r2SCAN gives Mg$_{6}$GaAl intermetallic (space group Amm2) a calculated density of 2.452 g/cm³, a mean nearest-neighbour distance of 3.040 Å, a unit-cell parameter a of 4.992 Å, a lattice constant b of 6.219 Å, a c-axis lattice parameter of 10.58 Å and a Ga-site bond length averaged over the 12 nearest neighbours of 3.069 Å.

PBEsol gives LuCoZn intermetallic (space group Imma) a calculated density of 10.84 g/cm³, a mean nearest-neighbour distance of 2.616 Å, a unit-cell parameter a of 5.093 Å, a lattice constant b of 5.226 Å, a c-axis lattice parameter of 6.887 Å and a Lu-site bond length averaged over the 16 nearest neighbours of 3.003 Å.

r2SCAN predicts that Rh$_{3}$Cd intermetallic (space group P6$_{3}$/mmc) has a calculated density of 11.66 g/cm³, a mean nearest-neighbour distance of 2.715 Å, a unit-cell parameter a of 5.531 Å, a c-axis lattice parameter of 4.529 Å and a Cd-site bond length averaged over the 12 nearest neighbours of 2.779 Å.

r2SCAN gives calcium gold antimonide (Ca$_{2}$AuSb) (space group Fm$\bar{3}$m) a calculated density of 6.281 g/cm³, a mean nearest-neighbour distance of 3.247 Å, a unit-cell parameter a of 7.500 Å and a Ca-site bond length averaged over the 8 nearest neighbours of 3.247 Å.